First-principles data

## Rh(100): Rh(C2H4)(acac)* -> Rh(C2H4)* + acac*, acac: acetylacetonate
r2SCAN+rVV10//rev-vdW-DF2 results
remark: this method puts whole depositions too far uphill
ΔE_rxn (species adsorbed separately): 0.22 eV

## elementary step Ru(CH3)F4* + H* → RuF4* + CH4* on Al/Ru-terminated RuAl(110)
rev-vdW-DF2 results
remark: this method puts whole depositions too far uphill
ΔE_rxn (species adsorbed separately): -0.26 eV

## dissociative loss of Br from Al(N(CH3)2)2Br* to Al(N(CH3)2)2* + Br* on Al-terminated ZrAl3(110) of D0₂₃ type
optB88-vdW//rev-vdW-DF2 results
remark: this method puts whole depositions too far uphill
ΔE_rxn (species adsorbed separately): 0.06 eV

## dissociation of Ir(acac)(CO)* into Ir(CO)* and acac* on the Ir(100) surface, acac: acetylacetonate
rev-vdW-DF2 results
remark: this method puts whole depositions too far uphill
ΔE_rxn (species adsorbed separately): -0.05 eV

## amorphous GeS2, reaction Ge-S + H2 → Ge-H + H-S of one molecule with one Ge-S bond, at one 2.33 Å bond picked for a low transition state, with the attacked Ge bonded to 4 S, and the leaving S to 3 Ge at angles of 76° and 81° to the bond
r2SCAN+rVV10 results
remark: this method missed its lab check on reaction energies; a learned potential made the glass
ΔE_r with respect to the isolated gas molecule and the empty glass host (exothermic if < 0): -0.34 eV

## HCOOH* → HCOO* + H* on Ru(0001) precovered with 5.9 CH3/nm², 1.02 nm² surface supercell
r2SCAN+rVV10//rev-vdW-DF2 results
remark: not checked against measurements
ΔE_rxn (species adsorbed separately): -1.44 eV

## reaction dmap* → CH3CHCH2N(CH3)CH3* + O* on Al/Cu-terminated θ-CuAl2(101), dmap: 1-dimethylamino-2-propoxide
r2SCAN+rVV10//rev-vdW-DF2 results
remark: not checked against measurements
ΔE_rxn (species adsorbed separately): -0.81 eV

## decomposition of AlH(CH3)2* to AlH(CH3)* + CH3* on Cp-covered Al/Ni-terminated NiAl(110) at 2.4 Cp/nm², 1.64 nm² surface supercell
optB88-vdW//rev-vdW-DF2 results
remark: this method puts whole depositions too far uphill; the layer rearranges into a higher form than its reference, and a lower one may exist; the search may have missed a lower arrangement of the layer
ΔE_rxn (species adsorbed separately): 0.43 eV

## bare CuO(111), ligand transfer O* + SF4 → O-SF3* + F*, which hands F to a top Cu atom (originally bonded to 3 O), 1.39 nm² cell
HSE06-D3(BJ)//r2SCAN+rVV10 results
remark: not checked against measurements; r2SCAN+rVV10 distorts this crystal's cell
reaction energy with the separated reactants as the zero of energy: -1.32 eV

## α-cristobalite SiO2(101) with 4.9 single silanols per nm², reaction O-Hf(NEtMe)3* + AcOH → O-Hf(NEtMe)2(OAc)* + HNEtMe (co-reactant's ligand exchange; following O-H* + Hf(NEtMe)4 → O-Hf(NEtMe)3* + HNEtMe; the grafted Hf is bonded to one O and one OH of the surface), 1.63 nm² cell
RPBE//r2SCAN+rVV10 results
remark: not checked against measurements; other bonds change too
reaction energy to the adsorbed product state, referenced to the separated reactants, before desorption: -0.62 eV

## non-crystalline Al3O3N, reaction Al-N + HCl → Al-Cl + H-N of one molecule with one Al-N bond, at a representative 1.84 Å Al–N bond, with the attacked Al coordinated by 1 O and 3 N, and the leaving N by 4 Al at 102°, 107° and 118° to that bond
r2SCAN on r2SCAN+rVV10 geometries results
remark: the same calculation in r2SCAN+rVV10 missed its lab check on reaction energies; a learned potential made the glass; other bonds change too; the search is unsure in glasses with a metal; the molecule falls apart with no barrier; the attacked bond doesn't fully break; includes a lasting rearrangement of the glass
ΔE_r with respect to the isolated gas molecule and the empty glass host (exothermic if < 0): 2.50 eV

## SiH2Cl2(ads) → SiH2Cl(ads) + Cl(ads) on iPr-amd-precovered (1.3 nm⁻²) Ni/Si-terminated NiSi(111), 1.54 nm² cell, iPr-amd: N,N'-diisopropylacetamidinate
rev-vdW-DF2 results
remark: not checked against measurements
ΔE_rxn (species adsorbed separately): -1.16 eV

## the reaction CC(O)CHC(O)O* → OC(O)CHCO* + C* on Pt(111)
optB88-vdW//rev-vdW-DF2 results
remark: not checked against measurements
ΔE_rxn (species adsorbed separately): -0.46 eV

## the reaction SiH2Cl2* → SiH2Cl* + Cl* on Ni-terminated δ-Ni2Si(100) (axes b < a < c) precovered with 5.7 CO per nm², 1.05 nm² cell
RPBE//rev-vdW-DF2 results
remark: not checked against measurements; the layer rearranges into a higher form than its reference, and a lower one may exist; an adsorbed state may be short-lived
ΔE_rxn (species adsorbed separately): 0.07 eV

## Si3H8* → SiH3SiH2* + SiH3* on silicon-terminated tetragonal MoSi2(112) with 2.4 preadsorbed (CH3)3CN/nm², 1.65 nm² surface supercell
RPBE//rev-vdW-DF2 results
remark: not checked against measurements
ΔE_rxn (species adsorbed separately): 0.43 eV

## non-crystalline Si4O5N2, reaction Si-N + HCl → Si-Cl + H-N of one molecule with one Si-N bond, single representative site, d(Si–N) = 1.71 Å, attacked Si coordination: 1 O + 3 N, leaving N coordination: 3 Si, ∠Si–N–Si = 113° and 119° to the breaking bond
r2SCAN on r2SCAN+rVV10 geometries results
remark: the same calculation in r2SCAN+rVV10 missed its lab check on reaction energies; a learned potential made the glass; the attacked bond doesn't fully break
ΔE_r with respect to the isolated gas molecule and the empty glass host (exothermic if < 0): 1.46 eV

## reaction CO* → C* + O* on Mo(110) precovered with 2.3 acac per nm², 1.75 nm² cell, acac: acetylacetonate
RPBE//rev-vdW-DF2 results
remark: not checked against measurements; the layer has a lower arrangement that the search missed
ΔE_rxn (species adsorbed separately): -1.39 eV

## amorphous Si3N4 surface terminated with 4.3 NH2 and 4.3 NH per nm², etch step (*N)2(*NH)SiF + HF(g) + HF(g) → (*N)2SiF2 + *NH2 + HF(g) (HF breaking the Si-N back bond (to *NH), with a second HF as the proton's relay), attack on the 1.70 Å bond of the Si with pre-reaction bonds to F (1.61 Å) and N (1.70, 1.78, 1.82 Å), in a cell of 1.16 nm²
rev-vdW-DF2//r2SCAN+rVV10 results
remark: not checked against measurements; its edge-sharing tetrahedra may be unusually reactive; one patch of a glass that a learned potential made; one site of one small amorphous model; the path runs on past a lower adduct; the surface is metastable, as it has a lower form
overall reaction energy (isolated reactants to isolated products): 1.19 eV
E(adsorbed products) − E(separated reactants): 0.53 eV
desorption energy E_des of the volatile product: 0.67 eV

## F-covered monoclinic ZrO2(-111), 18.0 F atoms/nm², ligand transfer F* + SiCl4 → Cl* + SiFCl3, which hands Cl to a top Zr atom (originally bonded to 5 F and 3 O; already with 1 Cl in place of as many F), surface unit cell of 1.33 nm²
rev-vdW-DF2//r2SCAN+rVV10 results
remark: not checked against measurements; the product has a lower form; the starting surface has a lower form; the surface is metastable, as it has a lower form
overall reaction energy, separated reactants to separated products: 1.10 eV
desorption energy of the volatile product: 0.72 eV

## hydroxylated wurtzite ZnO(0001) with 5.6 bridging OH per nm², etch step *Zn + *OH + HF(g) + H2O(g) → *Zn-F + H2O(g) + H2O(g) (HF turning OH into H2O, with H2O as the proton's relay), 1.08 nm² supercell
r2SCAN+rVV10 results
remark: not checked against measurements; other bonds change too; the polar slab has an unscreened field
overall reaction energy (isolated reactants to isolated products): -0.32 eV
E(adsorbed products) − E(separated reactants): -2.94 eV

## C2H4* decomposition to 2 CH2* over silicon-terminated HfSi(210) (axis convention b < c < a)
r2SCAN+rVV10//rev-vdW-DF2 results
remark: not checked against measurements
ΔE_rxn (species adsorbed separately): -0.53 eV

## clean AlN(000-1) with a 2×2 Al-adatom reconstruction, reaction HCl(g) → Cl* + H* (dissociative adsorption; Cl goes to the Al adatom and H to the N rest atom) at an adatom and the nearest rest atom (bare Al and bare N), surface cell area 1.00 nm²
rev-vdW-DF2//r2SCAN+rVV10 results
remark: not checked against measurements
reaction energy with the separated reactants as the zero of energy, to the product: -3.98 eV

## otherwise clean InAs(110), reaction PH2* + H* → PH* + H2(g) (elimination from an adsorbed fragment; the group's H leaves with the other site's H, and its P atom bonds to that site) at two bonded surface atoms (In-PH2 and As-H), 1.57 nm² cell
rev-vdW-DF2//r2SCAN+rVV10 results
remark: not checked against measurements; the surface rearranged as it relaxed
ΔE to the non-interacting products (reaction energy): 0.64 eV
energy change of reaction up to the adsorbed products: 0.58 eV
desorption energy of the gas-phase product: 0.06 eV

## reaction Ni(Me-amd)2* → Ni(CH3NC(CH3)NCH2)(Me-amd)* + H* on Ni(111), Me-amd: N,N'-dimethylacetamidinate
RPBE//rev-vdW-DF2 results
remark: this method puts whole depositions too far uphill
ΔE_rxn (species adsorbed separately): -0.05 eV